Calculated properties

[r2SCAN] a-Ga-Zn-O (cation ratio Ga:Zn = 1:2), Ga atom (bonded to 4 O; 3.74 Å from the defect) at interstitial H (charge -1; as a hydroxyl; nearest metals Zn at 2.4 Å, Ga at 2.4 Å, Zn at 2.4 Å, Zn at 2.7 Å and Zn at 2.7 Å) (remark: not checked against measurements; a learned potential made the glass; metals trap two of the electrons, and in HSE06 such forms are almost never as stable as charge +1; without the cell's charged background, about 0.2 eV higher per unit of positive charge; with the core hole its sign may differ): initial-state Ga 1s core-level shift (CLS) from the mean Ga binding energy in the defect-free film = -0.32 eV, ΔEB(Ga 1s, initial state) with respect to the same site in the defect-free cell = -0.20 eV
[r²SCAN-D4/SMD//B3LYP-D4] aqueous-phase W–O bond scission in the WO3 cluster model WO2(OH)-OWO2OH by CH3COOH, 3 additional explicit waters, etchant concentration 1 mol/L, via initial coordination of the entering group to the metal (remark: this method missed its lab check; includes the metal's uptake of water; the metal may hold too few waters; forms with a further bridge, which can be much lower, were left out): free energy of the pre-reaction complex with respect to the isolated reactants at 25 °C = -37.4 kJ mol⁻¹, free energy of the W–O bond-forming transition state TS1 relative to the isolated reactants at 25 °C = -1.9 kJ mol⁻¹, Gibbs free energy of the first intermediate (bond intact, new non-water ligand on the metal) relative to the separated reactants at 25 °C = -35.3 kJ mol⁻¹, free energy of the hydrogen-transfer transition state TS2 with respect to the isolated reactants at 25 °C = -14.2 kJ mol⁻¹, Gibbs free energy of the second intermediate (bond intact, new non-water ligand on the metal) relative to the separated reactants at 25 °C = -10.7 kJ mol⁻¹, relative Gibbs energy of the post-reaction complex (25 °C, separated reactants as zero) = -3.0 kJ mol⁻¹
[transition-state theory with Eckart tunneling on PBE0-D3(BJ)//ωB97X-D3(BJ)] gas-phase reaction Si(CH3)2(N(CH3)2)2 + Si(NH2)(OSiH3)3 → Si(CH3)2(N(CH3)2)(NHSi(OSiH3)3) + HN(CH3)2, second reactant: a molecular model of an amino group on oxide; surface modeled: silicon oxynitride (remark: not checked against measurements): log10(k∞/cm³ molecule⁻¹ s⁻¹) at 100 °C = -32.7, log10(k∞/cm³ molecule⁻¹ s⁻¹) at 200 °C = -29.7, log10(k∞/cm³ molecule⁻¹ s⁻¹) at 300 °C = -27.7, log10(k∞/cm³ molecule⁻¹ s⁻¹) at 400 °C = -26.2
[r2SCAN] sapphire (Al2O3), cadmium replacing aluminum, spin magnetic moments of 1 and 0 μB in charge states 0 and -1, respectively (remark: such barriers missed their lab check, and real ones can be far lower): hole capture barrier from Marcus theory (initial charge state -1) = 0.01 eV
[r2SCAN] monoclinic HfO2 in P21/c, carbon–magnesium defect pair (C_O–Mg_Hf), charge +2, at a 3-fold site of O, C1 symmetry, local vibrational mode: the 2nd highest of 3, mainly a stretch of O-C (remark: its lab check passed, but had no case like this): ν_harm = 1113 cm-1, harmonic LVM frequency (defect carbon as ¹³C instead of ¹²C) = 1087 cm-1, harmonic LVM frequency with one ¹⁶O located 1.33 Å from the defect C replaced by ¹⁸O = 1093 cm-1
[PBE0-D3(BJ)/SMD//B3LYP-D4] the aqueous cleavage of the Si-Cl bond of Si(SiH3)3-Cl (a cluster model of silicon after a halogen's etch) by F⁻, 4 further explicit waters, etchant at 1 mol/L, associative path (remark: this method missed its lab check; no saddle was found, so a constrained structure stands in for it): free energy of the Si–F bond-forming transition state TS1 relative to the isolated reactants at 25 °C = 32.8 kJ mol⁻¹, G_rel(TS2) at 25 °C (Si–Cl bond rupture, isolated reactants = 0) = 26.1 kJ mol⁻¹
[r²SCAN on HSE06 geometries] 4H-SiC, magnesium–hydrogen defect pair (Mg_Si–H_i), 4H polytype, charge 0, spin 1/2, on the quasi-cubic site of Si, about C1 symmetry, nucleus: C with 3 Si at 1.82 to 1.84 Å and 1 Mg at 2.06 Å, 3.5 Å from the atom with the most spin (remark: in a test radical the isotropic part was over 25% off the all-electron value): ¹³C isotropic hyperfine parameter a_iso = 17.2 MHz, ¹³C anisotropic hyperfine parameter b (A∥ = a + 2b) = 13.0 MHz
[LAK on r²SCAN geometries] a-InGaZnO (In:Ga:Zn = 5:1:3), In atom (bonded to 5 O; 3.36 Å from the defect) at interstitial H (charge +1; as a hydroxyl; nearest metals Zn at 2.2 Å, Ga at 2.5 Å, In at 2.7 Å, In at 2.7 Å and In at 2.7 Å) (remark: such values missed their lab check, which had only other elements; a learned potential made the glass; the structure isn't a minimum in HSE06): nuclear quadrupole interaction constant C_Q(¹¹⁵In) = -217 MHz
[r²SCAN+rVV10] polar orthorhombic (Pca21) HfO2 with Gd on 6.25% of the cation sites and Ta on 6.25% of the cation sites, stress-free, one quasi-random Hf28Gd2Ta2O64 cell (remark: not checked against measurements): Hill-averaged bulk modulus = 222 GPa, GH = 116 GPa
[r2SCAN] Cu in Fm-3m, vacancy of Cu, in the lowest form on its migration path (remark: the same calculation in PBEsol missed its lab check): principal value of the isotropic elastic dipole tensor, P (positive = expansive) = -3.9 eV
[CCSD(T)-corrected RPA+rSE//r²SCAN+rVV10] HCl on α-cristobalite SiO2(101) with 4.9 F/nm², not dissociated, surface concentration 0.61E14 cm-2 (remark: not checked against measurements): adsorption energy, negative when adsorption is favourable = -0.19 eV
[rev-vdW-DF2 with HSE06 band edges] corundum-type Ga2O3, yttrium replacing gallium, each chemical potential set to the energy per atom of the pure element (remark: not checked against measurements): formation energy with the Fermi level at midgap = -2.95 eV, ground-state defect charge for EF − EV = Eg/2 = 0.00 e
[r²SCAN on r²SCAN+rVV10 geometries] Pca2_1 ZrO2 (010) slab in vacuum (8 cation layers), polar axis along c, in-plane lattice parameters relaxed, areas refer to the as-cut cell, clean surfaces (remark: not checked against measurements): surface energy γ (mean of both faces) = 1.85 J/m2, ΔE vs. bulk monoclinic (P21/c) = 436.2 meV per cation, parent-crystal ΔE vs. bulk monoclinic (P21/c) = 50.0 meV per cation, magnitude of the vacuum-level step across the film = 0.00 eV
[LDA] Hf0.5Zr0.5O2 in the polar orthorhombic Pca2_1 structure with Nb replacing 12.5% of the cations and 3.12% of the cation sites left empty for charge compensation, zero external stress, random alloy modelled by one Zr14Hf13Nb4O64 SQS (remark: not checked against measurements): lattice constant a = 5.191 Å, b = 4.969 Å, c-axis lattice constant = 5.003 Å
[r²SCAN+rVV10//rev-vdW-DF2] reaction Ni(EtCp)2* → Ni(EtCp)* + (EtCp)* on Si-terminated NiSi2(111) (remark: this method puts whole depositions too far uphill): reaction energy for separately adsorbed reactants and products = -1.85 eV
[r²SCAN+rVV10] Ru(0001) with a quarter monolayer of atomic oxygen adsorbed at hcp hollows in a (2×2) arrangement, surface Ru atom (bonded to 9 Ru, and to 2 C of the adsorbate; 1.0 Å below the adsorbate-free surface's top heavy atom) beside intact adsorbed 1,3-dimethylimidazol-2-ylidene, coverage 0.99 × 10¹⁴ cm⁻² (remark: a bond of the surface opens): shortest Ru–Ru bond = 2.64 Å, maximum bond distance r_max(Ru–Ru) = 2.76 Å, ruthenium–carbon bond distance to the adsorbate = 2.16 Å
[ωB97M-V//ωB97X-D3(BJ)] gaseous Ni(MeCp)2, name: bis(methylcyclopentadienyl)nickel (remark: the singlet is spin-contaminated, so the true gap is probably about twice this): singlet–triplet electronic energy gap (ES − ET) = 0.45 eV
[PBEsol (partly with r²SCAN force constants) + T-matrix and Boltzmann transport] GaInZnO4 in R3m, calcium replacing indium, ordered structure, charge state -1, phonon-carrier scattering neglected, defect concentration 1×10²⁰ cm⁻³, directionally averaged (remark: the same calculation in r2SCAN missed its lab check on dopants that give free carriers; the real, disordered material conducts heat much less well): LTC at 300 K with the defect modelled solely by its mass difference ΔM = 21.9 W/mK
[optB88-vdW//rev-vdW-DF2] dissociation of adsorbed CC(O)CO into adsorbed CC(C)O and O on Mo(111) (remark: not checked against measurements): reaction energy for separately adsorbed reactants and products = -0.85 eV
[RPBE//r²SCAN+rVV10] bare Ir(111), reaction MoOCl4 → MoOCl3* + Cl*, 1.02 nm² cell (remark: r2SCAN+rVV10 missed its lab check on barriers; a lower, reacted state exists; other bonds change too; the adsorbed molecule has a nearly broken bond): ETS − EIS, with the adsorbed state as initial state (IS) = 0.14 eV
[transition-state theory on ωB97M-V//r²SCAN+rVV10] amorphous Ta2O5 with 4.7 OH per 100 Å² of surface, reaction Ru(tmm)(CO)3 → Ru(tmm)(CO)2* + CO (Ru(tmm)(CO)3 = tricarbonyl(trimethylenemethane)ruthenium) at a full inhibitor layer of aniline (bound by aniline + OH* → C6H6N* + H2O; 3.9 per nm²), surface cell area 1.27 nm², p = 10 Pa (remark: not checked against measurements; from a constrained structure, not a true saddle; one patch of a glass that a learned potential made; the slab has a lower form; with estimated vibrations): base-10 logarithm of the unimolecular rate constant from the adsorbed state in s⁻¹ at 250 °C = -25.2
[r²SCAN+rVV10] Si(111):H (1 H per top Si), etch step (*Si)SiH2(OH) + HCl(g) → *SiH + SiH2Cl(OH)(g) (HCl breaking the last Si-Si back bond), supercell cross-section 1.15 nm² (remark: this method missed its lab check on barriers): E(TS) − E(adsorbed reactants) = 1.39 eV, barrier height relative to the separated reactants = 1.07 eV, reverse barrier from the adsorbed products = 2.11 eV
[LAK on r²SCAN geometries] amorphous In-Ga-Zn oxide (In:Ga:Zn = 3:1:2), O atom (bonded to 2 In and 2 Zn at 1.89 to 2.40 Å), defect-free, quenched sample 7 (remark: such values missed their lab check; a learned potential made the glass): C_Q(¹⁷O) = -2.23 MHz
[r²SCAN on r²SCAN+rVV10 geometries] bare tetragonal SrTiO3(001), SrO-ended, surface Sr atom (bonded to 8 O; 0.2 Å below the surface's top heavy atom; one of 8 alike) (remark: the real surface's full reconstruction is left out): net Bader charge of the strontium atom in the ground state = 1.61 e, Bader charge of Sr with the core hole (hole charge included) = 2.19 e